crystal & system & functional & ionization potential [eV] & measured \\
\hline
rock-salt PbSe (110) & 4.4 Å film & rSCAN & 5.1 & - \\
4H-ZnS (101̄0) & 10.0 Å film & r2SCAN meta-GGA & 6.1 & ZnS (phase not stated): ionisation energy = 7.5 eV (photothreshold) \\